Calculated properties

At the r²SCAN with a full core hole level, an O atom (neighbours Ga at 1.86 Å (which has 4 O), Zn at 1.91 Å (4 O), Zn at 2.10 Å (5 O), Ga at 2.29 Å (5 O); 2.37 Å from the defect) at an O vacancy (charge +2; the missing O was bonded to 2 In, 1 Ga and 1 Zn; nearest metals Ga at 2.2 Å, Zn at 2.4 Å, In at 2.4 Å, In at 3.0 Å and Zn at 3.4 Å) in amorphous InGaZnO4 (1 eV broadening, energy scale calibrated to ZnO's measured peak) (remark: not checked against measurements; a learned potential made the glass) shows an O K-edge XANES peak height (absolute cross section, peak 1 of 3) of 1.16 Mb, an absolute height of the 2nd of 3 peaks in the oxygen K-edge absorption spectrum of 0.63 Mb and a photoabsorption cross-section σ at the 3rd of 3 O K-edge peaks of 0.67 Mb.